Q: What does optB88-vdW//rev-vdW-DF2 give for the reaction Hdmpd* → dmpd* + H* on Ru(10-11) (Hdmpd: 2,4-dimethyl-1,3-pentadiene, dmpd: 2,4-dimethylpentadienyl) (remark: the same calculation in rev-vdW-DF2 missed its lab check)?
A: The activation barrier from the adsorbed reactant is 0.46 eV and the energy of the transition state relative to the gas-phase reactant is -2.20 eV.

Q: What does optB88-vdW//rev-vdW-DF2 give for the reaction MoCl5* → MoCl4* + Cl* on Mo(110) precovered with 10.7 H per nm² (1.12 nm² cell) (remark: the same calculation in rev-vdW-DF2 missed its lab check on clean surfaces' barriers; the layer rearranges into a higher form than its reference, and a lower one may exist; an adsorbed state may be short-lived; it may split as it lands; a ligand has nearly left the adsorbed molecule; the saddle has no imaginary mode on a rigid slab)?
A: The activation barrier from the adsorbed reactant is 0.02 eV.

Q: What does scalar-relativistic r2SCAN give for the zinc–strontium neutral-atom pair in isolation (most stable electronic state found, E = 0 for the dissociated atoms) (remark: not checked against measurements)?
A: The interaction energy (1.2 Å apart) is 55.63 eV, the interaction energy (1.3 Å apart) is 37.66 eV, the interaction energy (1.4 Å apart) is 25.92 eV, the interaction energy (1.5 Å apart) is 18.19 eV, the interaction energy (1.6 Å apart) is 13.05 eV and the interaction energy (1.8 Å apart) is 7.180 eV.

Q: What does HSE06 on r2SCAN+rVV10 geometries give for a free-standing (011) film of 4 cation layers cut from polar orthorhombic (Pmn21) HfO2 (indexed on a 3.4 × 5.1 × 3.8 Å cell, bare, faces named by its polarization as cut) (remark: not checked against measurements; the film left that phase as it relaxed, and what it became depends on the search; the k-mesh can miss a band edge)?
A: The ionisation energy (polarization's positive face) is 7.49 eV, the ionisation energy (polarization's negative face) is 7.49 eV, the electron affinity (polarization's positive face) is 2.03 eV, the electron affinity (polarization's negative face) is 2.03 eV and the calculated band gap (counting any surface states) is 5.46 eV.